HISS gives the (11-20) facet of PdNi₅ (space group P-6m2, hexagonal) (6.3-Å-thick slab) a net magnetization of 0.79 μ_B/atom.

DFT (PBEsol) gives the (1 0 0) facet of MgRu₂Sn₂ (space group P4/mbm, tetragonal) (3.7-Å-thick slab) (remark: doubtful) a mean density of states in a window of roughly ±0.2 eV centred on E_F of 0.855 states/eV per atom.

DFT (PBEsol) gives a neutral Mn-on-Ge antisite in CaMnGe2O7 (space group C2) (33-atom cell) a theoretical ε(lowest unoccupied) − ε(highest occupied) of 0.386 eV.

PET-MAD-S 1.6 (machine-learned potential) predicts that ZnY₂GeN₄ (space group Fmm2, orthorhombic) has a mean atomic volume of 14.7 A^3/atom.

HISS gives a N dopant on a B site (NB) in MnB₂ (space group P6/mmm, hexagonal) (1 of 16 replaced) a mean density of states in a window of roughly ±0.4 eV centred on E_F of 0.096 states/eV per atom, a M_tot per cell of 0.000 Bohr magnetons and a largest single-site spin moment (m_max) of 3.517 Bohr magnetons.

DFT (PBEsol) gives Cu4Zn2SiGeS8 (space group C2) a formation energy from the elements of -0.54 eV atom⁻¹.

HSE06 hybrid DFT gives a (001) film of Ba₄PbAt₄ (around 11 Å in thickness, indices relative to the ordered structure's axes, outermost At exchanged for Br) an IP of 2.92 eV.

r2SCAN meta-GGA predicts that a neutral Pt-on-Nb antisite defect (PtNb) in Nb₂PtNi (space group P4/mmm, tetragonal) (32-atom host supercell) has a mean density of states in a window of roughly ±0.4 eV centred on E_F of 0.711 states/eV per atom.